Simulation summary

HSE06-D3(BJ)//r2SCAN+rVV10 gives the reaction AlMe3 → AlMe2* + Me* (dissociative adsorption) on bare siloxane-terminated α-quartz SiO2(0001) (1.44 nm² cell) (remark: r2SCAN+rVV10 missed its lab check on barriers; another bond may react more easily; may be largely strain) a backward energy barrier of 0.06 eV. rev-vdW-DF2//r2SCAN+rVV10 predicts that the reaction Si-H* + MnCp2 → Si-Mn(C5H5)* + CpH (ligand exchange on a hydrogen-ended surface) on H-terminated Si(100)-(2×1) with one H per dimer atom (1.18 nm² cell) (remark: not checked against measurements; a higher saddle may lie on the way; a spin crossing wasn't calculated; its electronic state is in doubt; the path was followed in a higher electronic state; the saddle covers only a later part of the step; the saddle covers only part of the step) has a reverse barrier from the adsorbed products of 0.47 eV. RPBE//r2SCAN+rVV10 predicts that the etch step (*Ge)2(*GeH)Ge(OH) + HCl(g) → (*Ge)(*GeH)GeCl(OH) + *GeH (HCl breaking the Ge-Ge back bond) on Ge(100)-(2×1), with one OH and one H on each dimer, and every OH on the same side of the row (at the Ge that starts bonded to O at 1.80, Ge at 2.44, Ge at 2.45 and Ge at 2.52 Å, whose 2.45 Å bond breaks, 1.28 nm² cell) (remark: r2SCAN+rVV10 missed its lab check on barriers; a higher saddle may lie on the way; a lower path may exist; the saddle covers only a later part of the step; the saddle covers only part of the step) has an energy barrier for the reverse reaction of 1.61 eV. DFT-r2SCAN predicts that a Si dangling bond (backed by three C) near the interface of nitrided SiO2 on the polar faces of 4H-SiC (0.7 Å into the 4H-SiC from interface 1, the Si face, (0001), of 4H-SiC against nitrided SiO2, total charge -1, reaction: Si-H → bare Si + H in a nearby bond) (remark: one path at one site in one model; the climb out of an intermediate well exceeds this barrier; more than one step, with one saddle converged; the same calculation in HSE06 missed its lab check) has a barrier height for the reverse reaction of 0.03 eV.